Relaxed structures from a DFT study of As on O's site in Zn2SnO4 (P4122)

They can include metastable forms and reference structures, such as a clean host or a free molecule. Learned potentials proposed many of the starting structures, and made any amorphous part.

A periodic cell (AsO63Sn16Zn32, charge +1, net moment 2 μB), relaxed in HSE06:
112
Lattice="6.133 6.133 -8.6148 6.133 -6.133 -8.6148 -6.133 6.133 -8.6148" pbc="T T T"
Zn 4.76 6.112 -23.744
O 6.087 4.563 -23.62
O 4.487 6.001 -21.723
O 4.561 3.191 -21.616
Zn 6.135 4.787 -21.515
O 7.731 3.206 -21.444
Zn 3.888 7.643 -20.908
O 2.944 4.544 -19.503
Sn 7.579 3.044 -19.397
O 6.257 4.586 -19.427
O 2.927 1.586 -19.291
O 6.201 1.576 -19.333
O 9.066 1.579 -19.29
O 2.777 7.699 -19.3
Zn 4.589 4.579 -18.324
O 1.57 0.08 -17.281
O 7.706 0.075 -17.28
O 1.587 2.941 -17.319
O 7.72 2.934 -17.337
O 1.605 6.205 -17.268
O 1.599 9.071 -17.313
O 4.552 0.075 -17.189
O 10.693 0.086 -17.171
Zn 0.008 1.397 -17.227
Sn 3.064 1.446 -17.23
Zn 6.122 1.383 -17.244
Sn 9.193 1.445 -17.229
O 4.602 6.228 -17.184
Zn 0.039 7.51 -17.204
Sn 3.084 7.584 -17.241
O 4.54 2.942 -17.148
Zn 7.694 4.546 -16.135
Zn 1.559 4.583 -16.145
O 3.196 1.598 -15.172
O 6.035 1.579 -15.154
O 9.318 1.61 -15.171
O 3.223 7.719 -15.176
Zn 4.735 0.004 -15.091
O -0.08 1.584 -15.122
Sn -1.442 3.087 -15.109
Sn 4.68 3.081 -15.092
O -0.044 7.698 -15.11
Sn -1.398 9.195 -15.051
O 3.205 -1.581 -14.995
O 6.057 -1.567 -15.026
O -0.058 4.555 -15.002
O 3.209 4.569 -14.985
O 6.055 4.571 -15.034
Zn -1.356 6.132 -15.042
Zn 4.709 6.134 -15.047
Zn 1.549 1.571 -13.994
Zn 7.627 1.556 -14.05
Zn 1.578 7.682 -13.991
O -1.649 3.202 -13.063
O 4.548 -2.928 -13.02
Sn 9.166 -1.509 -12.961
O 4.56 -0.074 -12.985
O 4.56 3.212 -13.028
O 4.563 6.07 -12.965
Sn 3.076 -1.452 -12.948
Zn 6.129 -1.373 -12.925
O 7.731 -0.06 -12.891
Zn 0.017 4.733 -12.901
Sn 3.082 4.703 -12.923
Zn 6.127 4.754 -12.933
O -1.562 6.037 -12.95
O 1.587 6.062 -12.858
O 7.693 -2.946 -12.825
O 1.599 -0.061 -12.84
O 1.623 3.218 -12.812
O 7.724 3.179 -12.824
Zn 4.6 1.558 -11.873
Zn -1.556 7.674 -11.842
O 2.985 -1.621 -10.867
As -0.323 1.384 -10.879
O -3.212 4.532 -10.868
Sn 7.583 -3.059 -10.757
O 6.219 -1.564 -10.83
Zn 7.48 0.007 -10.763
Sn 7.515 3.094 -10.75
O 0.105 4.568 -10.804
O 2.978 4.56 -10.846
O 6.19 4.595 -10.824
Zn 1.388 6.152 -10.771
O 6.211 -4.545 -10.711
Zn 1.686 -0.109 -10.689
O 6.166 1.587 -10.698
Sn 1.548 3.113 -10.717
O 2.998 1.567 -10.634
Zn 4.625 -1.555 -9.675
Zn -1.555 4.586 -9.708
Zn 4.604 4.59 -9.659
O 1.643 0.07 -8.633
Sn 3.146 1.451 -8.572
O 1.633 2.91 -8.65
O 4.549 -3.202 -8.535
O 4.605 0.06 -8.541
O -1.564 2.927 -8.524
O 4.596 2.939 -8.496
Zn 0.127 1.361 -8.373
Zn -4.575 4.587 -7.544
Zn 1.557 4.592 -7.527
O 3.243 1.57 -6.521
Sn -1.444 3.079 -6.458
O 3.202 -1.565 -6.378
O -0.07 1.575 -6.435
O 3.195 4.486 -6.394
Zn 1.592 1.547 -5.356
Sn 3.05 -1.429 -4.315
O 1.564 -0.075 -4.252
Zn -1.541 1.562 -3.224
Zn 1.392 0.015 -2.15

A periodic cell (AsO63Sn16Zn32, charge +7), relaxed in DD-RSH-CAM:
112
Lattice="6.133 6.133 -8.6148 6.133 -6.133 -8.6148 -6.133 6.133 -8.6148" pbc="T T T"
O 6.017 4.588 -23.599
O 4.558 3.263 -21.618
Zn 6.136 4.59 -21.511
O 7.713 3.25 -21.429
O 4.885 6.391 -21.434
Zn 3.383 7.641 -20.952
O 2.956 4.582 -19.514
O 6.211 1.585 -19.358
Sn 7.559 3.054 -19.359
O 6.277 4.617 -19.432
O 2.92 1.626 -19.308
O 9.038 1.602 -19.33
O 2.834 7.721 -19.149
Zn 4.596 4.636 -18.3
O 1.558 0.116 -17.299
O 10.717 0.106 -17.285
Zn 6.109 1.394 -17.264
Sn 9.194 1.438 -17.305
Sn 3.064 1.468 -17.271
O 1.563 2.936 -17.339
O 7.752 2.938 -17.324
O 1.595 9.105 -17.255
O 4.55 0.094 -17.234
O 4.547 2.971 -17.162
O 1.598 6.224 -17.186
O 4.614 6.274 -17.158
Zn 0.03 7.514 -17.161
Sn 3.076 7.603 -17.148
Zn 7.655 4.54 -16.095
Zn 1.552 4.56 -16.132
Zn 10.797 -0.121 -15.331
O 3.298 1.587 -15.261
Zn 4.722 -0.005 -15.189
O 6.024 1.592 -15.166
O 9.399 1.554 -15.246
Sn 4.686 3.095 -15.136
Zn 4.733 6.16 -15.074
O -0.091 7.708 -15.084
O 3.233 7.751 -15.113
Sn -1.425 9.195 -15.076
O -0.096 4.492 -14.965
O 3.217 4.572 -14.956
Zn -1.348 6.132 -15.034
O 3.204 -1.56 -14.92
O 6.045 -1.504 -14.927
O 9.365 -1.547 -14.944
O -0.085 1.512 -14.925
O 6.055 4.534 -14.886
Zn 7.641 1.574 -14.202
Zn 1.558 7.673 -14.021
Zn 2.749 1.464 -13.448
As -0.027 1.433 -13.227
O -1.308 2.752 -13.084
O 4.603 -2.888 -12.992
O 4.145 3.005 -13.043
Sn 3.161 4.814 -12.951
O 4.596 6.121 -12.965
Sn 3.116 -1.566 -12.901
Sn 9.162 -1.543 -12.926
Zn 6.15 -1.396 -12.904
O 4.249 0.081 -12.924
O 8.011 0.085 -12.876
O 1.248 0.222 -12.881
Zn -0.012 4.727 -12.908
Zn 6.164 4.936 -12.912
O -1.557 5.972 -12.934
O 1.561 5.962 -12.874
O 7.687 -2.883 -12.821
O 8.047 3.021 -12.759
O 1.143 2.64 -12.624
Zn -1.571 7.668 -11.81
Zn 4.661 1.568 -11.641
O 2.938 -1.585 -10.883
O 6.242 -1.503 -10.884
O -3.189 4.547 -10.863
O 2.98 4.526 -10.945
O 6.224 4.541 -10.933
O 6.25 -4.52 -10.779
Sn 7.591 -3.03 -10.758
O 0.102 4.464 -10.835
Zn 1.344 6.171 -10.794
Sn 7.583 3.103 -10.669
Zn 1.571 -0.168 -10.554
Zn 7.56 -0.004 -10.623
O 2.765 1.546 -10.601
O 6.236 1.598 -10.631
Sn 1.574 3.19 -10.618
Zn 4.646 -1.522 -9.697
Zn -1.567 4.564 -9.663
Zn 4.663 4.567 -9.712
Zn 6.142 -4.728 -8.782
O 1.512 2.887 -8.654
O 1.585 6.199 -8.708
O 4.603 -3.237 -8.568
O 1.553 0.095 -8.579
O 4.544 0.074 -8.527
Sn 3.073 1.43 -8.511
O -1.53 2.921 -8.472
O 4.488 2.945 -8.508
Zn 0.037 1.389 -8.34
Zn -4.585 4.644 -7.512
Zn 1.516 4.655 -7.483
Sn 4.639 -3.034 -6.579
O 3.222 1.61 -6.497
O -0.089 1.607 -6.39
Sn -1.432 3.099 -6.434
O 3.205 -1.642 -6.274
Zn 1.561 1.596 -5.341
Sn 3.018 -1.378 -4.266
O 1.597 -0.033 -4.233
Zn -1.525 1.607 -3.205
Zn 1.431 0.035 -2.135

A periodic cell (AsO63Sn16Zn32, charge +6, net moment 1 μB), relaxed in DD-RSH-CAM:
112
Lattice="6.133 6.133 -8.6148 6.133 -6.133 -8.6148 -6.133 6.133 -8.6148" pbc="T T T"
O 6.035 4.572 -23.598
O 4.571 3.238 -21.629
O 4.689 6.244 -21.557
Zn 6.163 4.501 -21.531
Sn 3.1 4.654 -21.524
O 7.755 3.22 -21.424
Zn 3.371 7.703 -20.997
O 2.97 4.585 -19.503
O 6.225 1.579 -19.356
Sn 7.585 3.037 -19.352
O 6.288 4.592 -19.447
O 2.933 1.619 -19.306
O 9.072 1.595 -19.303
O 2.825 7.732 -19.184
Zn 4.609 4.629 -18.307
O 1.547 0.121 -17.287
O 7.727 0.067 -17.312
Zn 6.108 1.381 -17.268
Sn 9.2 1.442 -17.264
Sn 3.061 1.46 -17.274
O 1.565 2.934 -17.346
O 7.756 2.937 -17.322
O 1.599 9.094 -17.26
O 4.544 0.084 -17.229
O 10.728 0.116 -17.218
O 4.548 2.964 -17.176
O 1.605 6.218 -17.211
O 4.623 6.273 -17.176
Zn 0.035 7.505 -17.16
Sn 3.082 7.594 -17.178
Zn 1.54 4.56 -16.135
Zn 7.67 4.557 -16.097
O 3.284 1.599 -15.271
Zn 10.817 -0.088 -15.241
Zn 4.713 -0.008 -15.174
O 6.005 1.583 -15.18
O 9.362 1.581 -15.21
Sn 4.681 3.1 -15.152
Zn 4.738 6.157 -15.075
O -0.091 7.712 -15.097
O 3.241 7.737 -15.133
Sn -1.437 9.197 -15.088
O -0.095 4.514 -14.981
O 3.215 4.574 -14.965
Zn -1.378 6.14 -15.032
O 3.21 -1.574 -14.921
O 6.047 -1.514 -14.942
O 9.367 -1.55 -14.945
O 6.048 4.539 -14.922
O -0.151 1.549 -14.69
Zn 7.592 1.577 -14.172
Zn 1.561 7.648 -14.036
Zn 2.728 1.488 -13.468
O 4.185 3.02 -13.055
O -1.628 3.112 -13.063
O 4.628 -2.894 -12.997
O 4.192 0.122 -12.951
As -0.013 1.335 -12.998
Sn 3.162 4.801 -12.954
O 4.618 6.095 -12.968
Sn 3.143 -1.567 -12.896
Zn 6.24 -1.465 -12.937
O 7.943 0.066 -12.865
Sn -3.051 4.682 -12.888
Zn -0.026 4.735 -12.916
Zn 6.205 4.886 -12.925
O -1.559 6.015 -12.947
O 1.572 5.965 -12.872
O 7.757 -2.879 -12.827
O 1.276 0.145 -12.822
O 7.883 3.057 -12.762
O 1.244 2.732 -12.656
Zn -1.562 7.657 -11.831
Zn 4.656 1.57 -11.654
O 2.963 -1.602 -10.877
O 6.247 -1.523 -10.894
O -3.211 4.547 -10.852
O 2.991 4.543 -10.937
O 6.204 4.564 -10.902
O 6.272 -4.521 -10.792
Sn 7.622 -3.028 -10.769
O 0.107 4.478 -10.823
Zn 1.359 6.167 -10.787
Zn 7.542 0.005 -10.661
Sn 7.554 3.114 -10.674
Zn 1.588 -0.182 -10.568
O 2.778 1.55 -10.612
O 6.218 1.597 -10.624
Sn 1.582 3.199 -10.639
Zn 4.667 -1.541 -9.677
Zn -1.573 4.561 -9.681
Zn 4.657 4.594 -9.688
Zn 6.134 -4.722 -8.804
O 1.518 2.891 -8.674
O 1.55 0.102 -8.609
O 4.621 -3.248 -8.519
O 4.549 0.08 -8.549
Sn 3.078 1.432 -8.533
O -1.528 2.914 -8.485
O 4.487 2.953 -8.516
Zn 0.044 1.391 -8.349
Zn -4.583 4.635 -7.52
Zn 1.537 4.646 -7.481
Sn 4.618 -3.006 -6.518
O 3.217 1.612 -6.521
O -0.075 1.607 -6.393
Sn -1.433 3.09 -6.445
O 3.179 -1.574 -6.334
Zn 1.588 1.565 -5.328
O 1.638 -0.076 -4.243
Zn -1.509 1.581 -3.211
Zn 1.461 0.024 -2.163

A periodic cell (AsO63Sn16Zn32, charge +5), relaxed in DD-RSH-CAM:
112
Lattice="6.133 6.133 -8.6148 6.133 -6.133 -8.6148 -6.133 6.133 -8.6148" pbc="T T T"
O 6.028 4.578 -23.576
O 4.568 3.252 -21.602
Zn 6.235 4.561 -21.533
O 4.556 6.269 -21.529
O 7.772 3.203 -21.411
Zn 3.043 7.598 -20.999
O 2.939 4.583 -19.504
Sn 7.615 3.059 -19.362
O 6.287 4.599 -19.444
O 2.92 1.603 -19.304
O 6.248 1.581 -19.344
O 9.093 1.598 -19.279
O 2.763 7.708 -19.147
Zn 4.617 4.627 -18.315
O 1.544 0.13 -17.253
O 7.739 0.071 -17.294
Zn 6.103 1.363 -17.297
Sn 9.211 1.438 -17.259
Sn 3.07 1.456 -17.261
O 1.556 2.915 -17.325
O 7.789 2.942 -17.319
O 4.536 0.075 -17.231
O 10.744 0.12 -17.165
O 4.525 2.958 -17.173
O 1.576 6.222 -17.163
O 4.608 6.269 -17.189
Sn 3.075 7.587 -17.152
O 1.578 9.086 -17.225
Zn 0.007 7.519 -17.135
Zn 1.558 4.556 -16.117
Zn 7.669 4.579 -16.148
O 5.997 1.584 -15.251
Zn 10.814 -0.103 -15.198
O 3.279 1.601 -15.222
O 9.391 1.563 -15.194
Zn 4.722 -0.01 -15.126
Sn -1.485 3.095 -15.117
Sn 4.701 3.116 -15.137
Zn 4.743 6.155 -15.05
O -0.099 7.7 -15.052
O 3.24 7.743 -15.133
O 6.064 -1.544 -14.993
O 3.213 4.55 -14.976
O 6.076 4.567 -15.007
Zn -1.391 6.134 -15.014
Sn -1.438 9.184 -15.049
O 3.219 -1.561 -14.95
O 9.361 -1.569 -14.936
O -0.096 4.491 -14.924
O -0.082 1.567 -14.461
Zn 7.565 1.555 -14.269
Zn 1.589 7.692 -13.991
Zn 1.999 1.536 -13.853
O 4.571 3.209 -13.054
O 4.578 -2.895 -13.011
O 4.564 -0.047 -12.968
O -1.634 2.856 -12.986
O 4.575 6.077 -12.987
Sn 3.123 -1.459 -12.904
Sn 9.173 -1.524 -12.913
Zn 6.128 -1.365 -12.905
O 7.87 0.031 -12.922
Sn 3.128 4.72 -12.944
Zn 0.079 4.835 -12.898
Zn 6.097 4.773 -12.912
O -1.575 5.96 -12.912
O 7.702 -2.898 -12.816
O 1.609 -0.084 -12.797
O 7.873 3.037 -12.76
O 1.626 6.055 -12.847
As -0.457 1.502 -12.734
O 1.694 3.194 -12.744
Zn 4.655 1.574 -11.856
Zn -1.543 7.665 -11.804
O 3.046 4.632 -10.857
O 6.244 -4.529 -10.796
Sn 7.598 -3.041 -10.763
O 2.999 -1.618 -10.845
O 6.244 -1.547 -10.825
O 0.124 4.448 -10.843
O -3.213 4.51 -10.848
O 6.223 4.592 -10.833
Zn 1.442 6.183 -10.786
Zn 1.628 -0.138 -10.679
Sn 1.668 3.219 -10.698
Zn 7.46 -0.014 -10.574
O 2.855 1.576 -10.635
O 6.171 1.6 -10.63
Sn 7.509 3.107 -10.626
Zn 4.637 -1.536 -9.675
Zn -1.542 4.542 -9.678
Zn 4.653 4.597 -9.653
Zn 6.127 -4.735 -8.825
O 1.564 0.111 -8.667
O 1.539 2.889 -8.717
Sn 3.083 1.439 -8.555
O 4.646 -3.259 -8.487
O 4.543 0.062 -8.496
O -1.54 2.902 -8.495
O 4.509 2.944 -8.476
Zn 0.041 1.392 -8.384
Zn -4.569 4.629 -7.493
Zn 1.525 4.608 -7.511
O 3.201 1.595 -6.515
O -0.08 1.603 -6.424
Sn -1.435 3.098 -6.437
O 3.202 -1.641 -6.271
Zn 1.542 1.552 -5.33
Sn 3.011 -1.434 -4.248
O 1.554 -0.109 -4.243
Zn -1.539 1.578 -3.269
Zn 1.419 0.026 -2.161

A periodic cell (AsO63Sn16Zn32, charge +4, net moment 1 μB), relaxed in DD-RSH-CAM with forces of up to 0.11 eV/Å left:
112
Lattice="6.133 6.133 -8.6148 6.133 -6.133 -8.6148 -6.133 6.133 -8.6148" pbc="T T T"
O 6.045 4.585 -23.571
O 4.581 3.253 -21.591
O 4.535 6.251 -21.556
Zn 6.244 4.571 -21.527
O 7.78 3.207 -21.407
Zn 3.057 7.602 -21
O 2.94 4.585 -19.502
Sn 7.615 3.068 -19.36
O 6.293 4.617 -19.446
O 2.918 1.606 -19.305
O 6.247 1.592 -19.339
O 9.083 1.594 -19.283
O 2.78 7.719 -19.146
Zn 4.627 4.642 -18.311
O 1.54 0.134 -17.256
O 7.724 0.089 -17.272
Zn 6.099 1.374 -17.296
Sn 9.198 1.443 -17.267
Sn 3.065 1.466 -17.262
O 1.552 2.92 -17.33
O 7.782 2.954 -17.322
O 4.528 0.089 -17.226
O 10.721 0.106 -17.193
O 4.518 2.971 -17.169
O 1.598 6.225 -17.16
O 4.621 6.277 -17.182
Sn 3.095 7.596 -17.152
O 1.596 9.091 -17.224
Zn 0.026 7.521 -17.122
Zn 1.562 4.562 -16.104
Zn 7.665 4.597 -16.149
Zn 10.815 -0.108 -15.225
O 3.277 1.599 -15.229
O 5.992 1.594 -15.247
O 9.374 1.571 -15.212
Zn 4.725 -0.007 -15.125
Sn 4.691 3.122 -15.128
O 3.251 7.747 -15.13
O 6.072 -1.536 -14.985
O 3.208 4.547 -14.956
O 6.072 4.568 -14.998
Zn -1.382 6.142 -15.009
Zn 4.737 6.158 -15.036
O -0.068 7.7 -15.033
Sn -1.41 9.181 -15.037
O 3.229 -1.561 -14.949
O 9.382 -1.571 -14.929
O -0.105 4.494 -14.939
O -0.124 1.555 -14.559
Zn 7.565 1.556 -14.267
Zn 1.612 7.68 -13.972
Zn 1.999 1.547 -13.856
O 4.583 -2.902 -13.01
O 4.575 -0.049 -12.97
O -1.638 2.856 -13.016
O 4.566 3.192 -13.048
O 4.549 6.052 -12.961
Sn 3.134 -1.457 -12.9
Sn 9.184 -1.52 -12.911
Zn 6.137 -1.351 -12.907
O 7.87 0.03 -12.919
Sn 3.098 4.678 -12.899
Zn 0.077 4.834 -12.899
Zn 6.079 4.766 -12.905
O -1.587 5.965 -12.921
O 7.713 -2.9 -12.82
O 1.621 -0.086 -12.817
As -0.453 1.485 -12.807
O 7.873 3.036 -12.758
O 1.643 3.19 -12.799
O 1.627 6.053 -12.844
Zn 4.635 1.565 -11.815
Zn -1.535 7.661 -11.803
O -3.231 4.522 -10.855
O 0.084 4.542 -10.852
O 6.242 -4.529 -10.801
Sn 7.596 -3.041 -10.768
O 2.996 -1.608 -10.846
O 6.246 -1.544 -10.827
O 2.94 4.519 -10.843
O 6.199 4.582 -10.827
Zn 1.42 6.13 -10.761
Zn 1.628 -0.08 -10.671
Sn 1.485 3.072 -10.686
Zn 7.476 -0.014 -10.572
O 2.978 1.547 -10.61
O 6.195 1.59 -10.626
Sn 7.508 3.109 -10.624
Zn 4.631 -1.515 -9.678
Zn -1.541 4.565 -9.694
Zn 4.572 4.555 -9.682
Zn 6.112 -4.746 -8.829
O 1.6 0.115 -8.64
Sn 3.12 1.455 -8.551
O 1.635 2.92 -8.612
O 4.638 -3.259 -8.509
O 4.575 0.059 -8.475
O -1.54 2.927 -8.492
O 4.576 2.939 -8.455
Zn 0.073 1.425 -8.435
Zn -4.561 4.631 -7.491
Zn 1.549 4.599 -7.513
Sn 4.633 -3.029 -6.528
O 3.241 1.589 -6.492
O -0.077 1.597 -6.438
Sn -1.419 3.1 -6.438
O 3.188 -1.64 -6.273
Zn 1.554 1.55 -5.354
Sn 3.003 -1.429 -4.257
O 1.54 -0.109 -4.247
Zn -1.552 1.566 -3.27
Zn 1.403 0.021 -2.165

A periodic cell (AsO63Sn16Zn32, charge +3), relaxed in DD-RSH-CAM with forces of up to 0.18 eV/Å left:
112
Lattice="6.133 6.133 -8.6148 6.133 -6.133 -8.6148 -6.133 6.133 -8.6148" pbc="T T T"
Zn 4.722 6.109 -23.792
O 4.475 5.978 -21.807
Zn 6.138 4.774 -21.655
O 4.555 3.21 -21.635
O 7.668 3.252 -21.407
Zn 4.012 7.618 -20.864
O 2.894 4.538 -19.551
Sn 7.626 3.06 -19.39
O 6.047 4.882 -19.427
O 2.929 1.615 -19.273
O 9.047 1.6 -19.281
O 6.195 1.679 -19.335
O 2.809 7.745 -19.301
As 5.584 6.658 -19.249
Zn 4.371 4.338 -18.334
O 4.744 6.33 -17.652
O 7.699 2.988 -17.369
O 1.552 0.094 -17.289
O 7.678 0.116 -17.304
O 1.605 2.953 -17.34
O 1.691 6.206 -17.278
Sn 3.083 7.637 -17.269
O 1.613 9.069 -17.324
O 4.537 0.086 -17.186
O 10.66 0.114 -17.189
Sn 3.035 1.431 -17.218
Zn 6.104 1.408 -17.232
Sn 9.174 1.471 -17.229
Zn 0.072 7.503 -17.201
O 4.52 2.907 -17.108
Zn 1.545 4.578 -16.132
O 3.186 1.605 -15.172
O 9.292 1.631 -15.198
O 3.278 7.649 -15.224
Zn 4.731 0.015 -15.091
O -0.102 1.584 -15.134
O 6.013 1.604 -15.144
Sn -1.458 3.075 -15.097
Sn 4.66 3.088 -15.064
O 5.998 4.607 -15.052
O -0.043 7.699 -15.111
Sn -1.403 9.191 -15.056
O -0.066 10.687 -15.059
O -0.069 4.532 -14.986
O 3.208 4.58 -14.95
Zn -1.35 6.118 -15.02
Zn 4.729 6.174 -14.859
Zn 1.527 1.553 -14.011
Zn 7.627 1.561 -14.039
Zn 1.554 7.642 -13.983
O 4.49 -2.941 -13.034
Sn 3.059 -1.451 -12.966
Sn 9.148 -1.509 -13.007
O 4.534 -0.09 -12.983
O -1.635 3.179 -13.049
O 4.542 3.216 -13.02
Zn 6.119 -1.378 -12.922
O 7.724 -0.076 -12.9
Zn -0.004 4.68 -12.889
Sn 3.066 4.679 -12.894
Zn 6.133 4.726 -12.9
O -1.558 6.008 -12.926
O 4.543 6.039 -12.885
O 7.688 -2.945 -12.829
O 1.581 -0.063 -12.799
O 7.713 3.195 -12.818
O 1.569 6.026 -12.828
O 1.599 3.157 -12.731
Zn 4.659 1.559 -11.886
Zn -1.576 7.673 -11.863
O 2.954 -1.617 -10.876
O -3.215 4.528 -10.864
Sn 7.562 -3.07 -10.774
O 6.22 -1.571 -10.838
Zn 7.505 0.005 -10.783
Sn 7.529 3.092 -10.761
O 0.101 4.451 -10.777
O 2.96 4.574 -10.838
O 6.205 4.576 -10.811
Zn 1.367 6.155 -10.763
O 6.215 -4.547 -10.706
Zn 1.907 0.02 -10.698
O 6.204 1.578 -10.691
Sn 1.587 3.122 -10.69
O 3.033 1.644 -10.611
Zn 4.658 -1.563 -9.651
Zn -1.575 4.584 -9.692
Zn 4.613 4.607 -9.658
O 1.634 2.902 -8.678
Zn 6.122 -4.72 -8.618
O 1.71 0.097 -8.598
O 4.529 -3.199 -8.52
O 4.639 0.073 -8.541
Sn 3.2 1.457 -8.539
O -1.513 2.876 -8.52
O 4.599 2.938 -8.485
Zn 0.262 1.458 -8.282
Zn -4.589 4.593 -7.575
Zn 1.566 -1.556 -7.485
Zn 1.536 4.636 -7.53
O 3.262 1.572 -6.513
Sn -1.454 3.078 -6.454
O -0.089 1.571 -6.397
O -2.949 4.516 -6.379
O 3.173 4.457 -6.42
O -0.105 4.558 -6.414
O 3.215 -1.575 -6.345
Zn 1.611 1.531 -5.319
Sn 3.057 -1.451 -4.298
O 1.573 -0.103 -4.241
Zn -1.543 1.564 -3.192
Zn 1.393 0.01 -2.151

A periodic cell (AsO63Sn16Zn32, charge +2, net moment 1 μB), relaxed in DD-RSH-CAM with forces of up to 0.13 eV/Å left:
112
Lattice="6.133 6.133 -8.6148 6.133 -6.133 -8.6148 -6.133 6.133 -8.6148" pbc="T T T"
Zn 4.752 6.102 -23.754
O 4.478 5.971 -21.753
O 4.547 3.178 -21.635
Zn 6.136 4.757 -21.544
O 7.756 3.165 -21.447
Zn 3.897 7.638 -20.952
O 2.944 4.537 -19.535
O 6.278 4.533 -19.462
Sn 7.601 3.011 -19.409
O 2.929 1.606 -19.276
O 6.212 1.563 -19.329
O 9.059 1.562 -19.267
O 2.758 7.744 -19.321
Zn 4.6 4.424 -18.467
O 4.846 6.531 -17.814
O 1.567 0.105 -17.276
O 7.696 0.089 -17.268
O 7.714 2.928 -17.349
O 1.593 2.959 -17.332
O 1.716 6.226 -17.277
Sn 3.093 7.676 -17.287
O 1.599 9.085 -17.328
O 4.535 0.113 -17.175
O 10.673 0.099 -17.168
Zn 6.119 1.401 -17.237
Sn 9.181 1.45 -17.217
Sn 3.046 1.466 -17.225
Zn 0.07 7.5 -17.2
O 4.513 2.974 -17.137
Zn 7.686 4.54 -16.126
Zn 1.558 4.593 -16.136
O 3.184 1.631 -15.18
O 6.002 1.62 -15.154
O 9.306 1.622 -15.174
O 3.296 7.648 -15.243
Zn 4.717 0.026 -15.08
O -0.105 1.588 -15.126
Sn -1.455 3.088 -15.111
Sn 4.653 3.111 -15.088
O 5.986 4.633 -15.062
O -0.039 7.687 -15.119
Sn -1.399 9.177 -15.056
O 6.038 -1.561 -15.019
O -0.07 4.542 -15
Zn -1.36 6.12 -15.032
O -0.064 10.675 -15.015
O 3.203 4.59 -14.939
Zn 4.699 6.19 -14.816
Zn 7.605 1.557 -14.056
Zn 1.528 1.538 -13.999
Zn 1.569 7.631 -13.984
O -1.664 3.205 -13.077
O 4.529 -2.939 -13.03
Sn 9.16 -1.518 -12.986
O 4.541 -0.094 -12.985
O 4.533 3.202 -13.027
Sn 3.064 -1.468 -12.941
Zn 6.124 -1.376 -12.917
O 7.737 -0.069 -12.899
Sn 3.046 4.641 -12.872
Zn -0.011 4.692 -12.886
Zn 6.115 4.726 -12.898
O -1.575 6.012 -12.944
O 4.522 6.02 -12.855
O 7.697 -2.942 -12.817
O 1.589 -0.09 -12.832
O 7.696 3.197 -12.826
O 1.574 6.003 -12.841
O 1.571 3.145 -12.727
Zn 4.588 1.537 -11.862
Zn -1.552 7.657 -11.846
O 2.982 -1.645 -10.877
O -3.236 4.532 -10.879
Sn 7.588 -3.056 -10.76
O 6.244 -1.56 -10.83
Zn 7.506 0.016 -10.779
Sn 7.494 3.101 -10.763
O 0.091 4.506 -10.777
O 2.932 4.512 -10.818
O 6.185 4.59 -10.807
O 6.228 -4.533 -10.703
Zn 1.694 -0.132 -10.679
As -0.519 1.157 -10.706
O 6.17 1.585 -10.692
Sn 1.503 3.075 -10.661
Zn 1.379 6.118 -10.745
O 2.948 1.561 -10.617
Zn 4.636 -1.571 -9.682
Zn -1.584 4.626 -9.703
Zn 4.585 4.593 -9.648
Zn 6.128 -4.722 -8.614
O 1.68 0.074 -8.61
Sn 3.194 1.428 -8.576
O 1.653 2.893 -8.626
O 4.534 -3.21 -8.524
O 4.642 0.057 -8.549
O 4.598 2.921 -8.49
O -1.566 2.967 -8.498
Zn 0.294 1.429 -8.218
Zn -4.59 4.607 -7.545
Zn 1.553 4.615 -7.51
O 3.255 1.557 -6.533
Sn -1.455 3.102 -6.45
O 3.195 -1.574 -6.366
O -0.101 1.58 -6.364
O -2.942 4.531 -6.365
O 3.193 4.455 -6.398
Zn 1.624 1.539 -5.314
Sn 3.038 -1.439 -4.317
O 1.553 -0.098 -4.245
Zn -1.543 1.566 -3.181
Zn 1.394 0.016 -2.141
